Computed values

At the PET-OMat-S (machine-learned potential) level, the (0001) surface plane of D019 Mg$_{0.25}$Cd$_{0.75}$ (space group P6$_3$/mmc) (10.0 Å thick layer) shows a surface energy of 0.35 J/m2.
At the PET-OMat-S (machine-learned potential) level, CaMgGe (space group F$\bar{4}$3m) shows a formation energy of -0.49 eV/atom.
At the DFT-PBE level, fcc Co shows a magnetic moment of 1.66 μB/atom. Experiment gives it a saturation moment per atom of 1.7 μB (fcc, bulk phase value).
According to DFT-PBEsol, the (111) surface plane of GdPt$_3$ (space group Pm$\bar{3}$m) (4.7 Å thick layer) has a magnetic moment of 1.76 μB/atom.
According to Stillinger-Weber (force field), ordered ZnS$_{0.6}$Se$_{0.2}$Te$_{0.2}$ (space group Imm2) has a volume of 22.3 Å³/atom.
According to DFT-r2SCAN, neutral antisite gallium on the indium sublattice (site 5 of 5) in In$_5$GaAs$_5$Sb (space group P3m1) (48-atom supercell, elemental reference states) (remark: doubtful: it includes the strain energy of another functional's geometry) has a formation energy of 0.01 eV.
At the DFT-r2SCAN level, Ga$_{10}$AlInP$_{10}$As$_2$ (space group P1) shows a hole mass (harmonic mean over directions) of 0.228 m_e and an energy of mixing from Ga5AlP5As and Ga5InP5As in the Cm structure of -0.304 meV/atom.
According to DFT (LDA), a tin dopant on a gallium site (site 1 of 3) in ordered Ga$_{0.5}$Al$_{0.5}$As (space group P1) (1 in every 6 substituted) (remark: doubtful) has a substitution energy of 1.24 eV.
At the DFT-r2SCAN level, Si$_8$O$_{15}$N (space group C2) shows a computed widest gap near the Fermi level of 3.694 eV and a computed gap between filled and empty levels of 1.692 eV.
At the DFT-PBEsol level, Pb substituting for In in InAl3O6 (space group R3) (1 in 4) shows a lattice constant a of 4.993 Å, a lattice constant c of 13.34 Å, a mean distance from the doped site to its 6 nearest neighbours of 2.312 Å and a change in volume per atom of 1.288 %.
At the DFT-PBEsol level, neutral antisite iron on the lithium sublattice in Li$_2$FeCl$_4$ (space group Cmmm) (28-atom supercell, elemental reference states) shows a formation energy of 3.51 eV.
According to LDA (VWN), a sheet of Tl2O (space group R-3m) (2 layers) has a computed smallest direct gap of 0.744 eV.
According to revPBE, HfO$_2$ (space group P4$_2$/nmc) (remark: doubtful: it includes the strain energy of another functional's geometry) has a formation energy of -3.31 eV/atom. In experiments on HfO2 (phase not stated), the formation enthalpy is -271.5 kcal/mol (298 K).
According to MACE-MPA-0 (machine-learned potential), the (001) surface plane of ordered Ga$_{0.2}$Al$_{0.8}$ (space group C2/m) (12.1 Å thick layer) has a surface energy of 0.98 J/m2.
At the DFT-PBEsol level, SnGe$_2$O$_6$ (space group C2) shows a mean distance from Ge to its 4 nearest neighbours of 1.759 Å and a mean distance from Sn to its 4 nearest neighbours of 1.954 Å.
At the MACE-MPA-0 (machine-learned potential) level, Ta$_3$Ge$_2$Si$_4$ (space group C2) shows a bulk modulus of 223 GPa.